Calculated properties

Q: What does r²SCAN give for SrYAl6 in No. 25?
A: The imaginary part of the interband dielectric function at 3 eV is 16 and the imaginary part of the interband dielectric function at 5 eV is 5.3.

Q: What does HSE give for BaBi15Ti12O48 in No. 1?
A: The magnitude of the largest O magnetic moment within atomic spheres is 0.21 μB and the magnitude of the largest Bi magnetic moment within atomic spheres is 0.10 μB.